Simulation summary

AlLaO3 (Imma), Ge substitutional on Al, 1 of 8 replaced
functional: optB86b-vdW
remark: doubtful: it includes the strain energy of another functional's geometry
substitution energy: 6.4 eV

AlAs2Sc (R-3m), Ge substitutional on Al, 1 of 7 replaced
functional: PET-MAD-S 1.6 (machine-learned potential)
substitution energy: 1.4 eV

Ag2O6SiTe (R3), Bi substitutional on Si, 1 of 4 replaced
functional: LDA
substitution energy: 5.9 eV

α-BeCl2 (Ibam), Br substituting for Cl, 1 in 20
functional: r2SCAN+D3(BJ)
substitution energy: 0.5 eV

Al5Cu4Fe (P4/mmm), Co substitutional on Fe, 1 of 4 replaced
functional: r2SCAN
substitution energy: -0.6 eV

C2SiTa (P3m1), P substitutional on C (next to 1 Si and 3 Ta), 1 of 16 replaced
functional: MACE-MPA-0 (machine-learned potential)
substitution energy: 0.3 eV

Zr4CN3 (R-3m), Nb substituting for Zr (next to 3 C and 3 N), 1 in 16
functional: r2SCAN+rVV10
remark: doubtful: it includes the strain energy of another functional's geometry
substitution energy: 1.2 eV

ordered In0.25Ga0.75As (P-43m), Cd substitutional on Ga, 1 of 12 replaced
functional: WC
remark: doubtful: it includes the strain energy of another functional's geometry
substitution energy: 0.9 eV

TaW3S8 (Pmm2), Bi substituting for W (site 3 of 3), 1 in 6
functional: PET-OMAD-S (machine-learned potential)
remark: doubtful: it includes the strain energy of another functional's geometry
substitution energy: 5.8 eV

HfSe2Te2W (P-6m2), As substitutional on Te, 1 of 8 replaced
functional: PBE+D3(BJ)
substitution energy: 0.4 eV

ordered Sn0.5Ge0.5C (P3m1), Ga substitutional on Ge (site 2 of 2), 1 of 8 replaced
functional: PBE
substitution energy: 0.7 eV

Sb2Th (Cmme), As substitutional on Sb (5-fold site), (110)-oriented, in-plane biaxial strain of +1.5%, 1 of 16 sites doped
functional: PET-MAD-S 1.6 (machine-learned potential)
substitution energy: -0.4 eV

La2Sb (I4/mmm), As substituting for Sb, 1 in 10
functional: PBEsol
substitution energy: -0.2 eV

BiSb5Te6 (P3m1), Sn substitutional on Sb (site 3 of 5), 1 of 15 replaced
functional: LDA
remark: doubtful: it includes the strain energy of another functional's geometry
substitution energy: -0.2 eV

AlAs3Ga3Sb (Amm2), Pb substitutional on Al, 1 of 4 replaced
functional: PET-MAD-S 1.6 (machine-learned potential)
substitution energy: 1.7 eV

ordered HgSe0.5Te0.5 (R3m), Ga substitutional on Hg (next to 3 Se and 1 Te), 1 of 14 replaced
functional: PBE+D3
remark: doubtful: it includes the strain energy of another functional's geometry
substitution energy: -0.5 eV